Formula & Symmetry & Case & expt. & Theory & Remark & Result \\
\hline
isolated Cr atom adsorbed at the B-type ledge of Ir(111) (triangular microfacet geometry) & - & - & - & transition-state theory on PBEsol with r2SCAN+rVV10's prefactor & the same calculation in r2SCAN+rVV10 missed its lab check on barriers & single-path rate of terrace migration by hopping at 25 °C 2.3e+08 s⁻¹; single-path rate of terrace migration by hopping at 100 °C 1.5e+09 s⁻¹; single-path rate of terrace migration by hopping at 250 °C 1.2e+10 s⁻¹; single-path rate of terrace migration by hopping at 400 °C 4e+10 s⁻¹ \\
gaseous MgCp(OSiMe3) & - & name: (cyclopentadienyl)(trimethylsiloxo)magnesium & - & binary-encounter-Bethe (BEB) theory on G0W0 levels//ωB97X-D3(BJ) & not checked against measurements & electron-impact total ionization cross section (TICS) at 70 eV 29.3 Å²; electron-impact total ionization cross section (TICS) at 100 eV 28.2 Å²; electron-impact total ionization cross section (TICS) at 200 eV 22.0 Å²; electron-impact total ionization cross section (TICS) at 500 eV 12.8 Å²; electron-impact total ionization cross section (TICS) at 1000 eV 7.69 Å² \\
AlN & - & Hf–Ti complex (Hf$_{\mathrm{Al}}$–Ti$_{\mathrm{Al}}$), charge 0, spin 1, about C1 symmetry, nucleus: Ti with 4 N at 1.99 to 2.11 Å, part of the defect and with the most spin & - & r2SCAN on HSE06 geometries & not checked against measurements & quadrupole coupling constant eQV_zz/h for titanium-47 -32.5 MHz \\
(101) face of alpha-cristobalite SiO$_{2}$ carrying 4.9 hydroxyls per square nanometre as single silanols & - & O atom (in C6H13O3V; bonded to V) of the adsorbed product of the step O-VO(OiPr)2* + H → O-VO(OiPr)(OCMe2)* + H2 (earlier: VO(OiPr)3 binds at O-H and loses OiPr as iPrOH), surface coverage 0.61 nm⁻² & - & PBEsol ΔSCF on r2SCAN+rVV10 geometries & not checked against measurements; the product may have lower forms & core-level O 1s binding-energy shift (relative to O bonded to V in gaseous VO(OiPr)3) -0.73 eV \\
amorphous Ga-Zn-O with Ga:Zn = 1:1 & - & O atom (bonded to 2 Ga and 1 Zn at 1.87 to 1.95 Å), non-defective cell, melt-quench realization 8 & - & HSE06 on r2SCAN geometries & such values missed their lab check; a learned potential made the glass & ¹⁷O quadrupole coupling constant (C_Q) 5.89 MHz \\
amorphous In-Ga-O with In:Ga = 3:1 & - & In atom (bonded to 7 O; to 6 O without the defect; 2.70 Å from the defect) at interstitial H (charge +1; as a hydroxyl; nearest metals In at 2.7 Å, In at 2.7 Å, In at 2.8 Å, In at 2.9 Å and In at 3.0 Å) & - & HSE06 on r2SCAN geometries & such values missed their lab check, which had only other elements; a learned potential made the glass; includes a lasting rearrangement of the glass; the sign means little, as η is near 1 & ¹¹⁵In quadrupolar coupling constant C_Q -227 MHz \\
amorphous In-Ga-Zn oxide (In:Ga:Zn = 2:1:3) & - & O atom (neighbours Ga at 1.81 Å (which has 4 O), Zn at 2.01 Å (4 O), Zn at 2.09 Å (4 O), Zn at 2.13 Å (5 O)), defect-free, quenched sample 5 & - & HSE06 ΔSCF on r2SCAN geometries & not checked against measurements; a learned potential made the glass & O 1s binding energy relative to the average for oxygen in the defect-free film 0.17 eV \\
Hf$_{0.5}$Zr$_{0.5}$O$_{2}$ in space group Pca2₁ (No. 29) & - & (101) layer under equibiaxial strain of -3%, one Hf$_{16}$Zr$_{16}$O$_{64}$ special quasi-random cell, domain-wall-free switching with interchange of spacer and polar sublayers & - & HSE06 on r2SCAN+rVV10 geometries & - & computed band gap E$_{g}$ (at the transition state) 5.9 eV \\
β-Si$_{3}$N$_{4}$ & - & Ti–vacancy complex (Ti$_{\mathrm{Si}}$–V$_{\mathrm{N}}$), 3-fold Si-coordinated N site, mean distance 1.73 Å, total magnetic moment 1 μB for q = 0 and 0 μB for q = -1 & - & DFT-r2SCAN & such energies were too low in their lab check & vertical emission energy for radiative electron capture at charge state 0 1.92 eV; vertical optical ionization energy, electron to the conduction band, initial charge state -1 3.48 eV; E$_{em}$ for hole capture at q = -1 (vertical, if radiative) 1.51 eV; vertical photoionization energy for hole emission from charge state 0 3.07 eV \\
gas-phase reaction Ta(NtBu)(NMe2)3 + NH3 → Ta(NtBu)(NH2)(NMe2)2 + HNMe2 & - & - & - & ωB97M-V//PBE0-D3(BJ) & not checked against measurements & enthalpy of reaction at 298 K 8.6 kJ mol⁻¹; reaction free energy at 298 K and 1 bar -4 kJ mol⁻¹; reaction free energy at 500 K and 1 bar -15 kJ mol⁻¹; reaction free energy at 700 K and 1 bar -25 kJ mol⁻¹ \\
dissociation of adsorbed Zr(C$_{2}$H$_{4}$)F$_{3}$ into adsorbed ZrF$_{3}$ and C$_{2}$H$_{4}$ on the Al-terminated (110) surface of D0₂₃ ZrAl$_{3}$ & - & - & - & RPBE//rev-vdW-DF2 & the saddle has no imaginary mode on a rigid slab & transition-state energy relative to the adsorbed reactant 1.05 eV \\
TiN & Fm$\bar{3}$m & (3 3 2) surface, Ti-terminated (111) terraces with unreconstructed steps, PBEsol-preferred edge termination at μ halfway between the pure-element limits, least-coordinated atom Ti with 3 neighbours, N-rich by 0.67 atoms per period relative to bulk plus terraces & TiN (Fm-3m): work function = 4.5 eV (approximate value) & LDA on rescaled PBEsol geometries & not checked against measurements & vacuum work function 4.5 eV \\